[r²SCAN shifted to the HSE06 gap] Pa₃PuN₇ [Cmcm, no. 63]: refractive index in the long-wavelength limit = 3.15, ε_∞ = 9.90, real refractive index (589 nm) = 3.76, optical birefringence (λ → ∞) = 0.091, Δn(589 nm) = 0.390, direct absorption edge (α = 1 μm⁻¹) = 2.05 eV
[r²SCAN shifted to the HSE06 gap] SrNb₂O₆ [P6₃/mcm, no. 193]: refractive index in the long-wavelength limit = 2.03, ε_∞ = 4.10, real refractive index (589 nm) = 2.08, optical birefringence (λ → ∞) = 0.131, Δn(589 nm) = 0.145, V-number = 29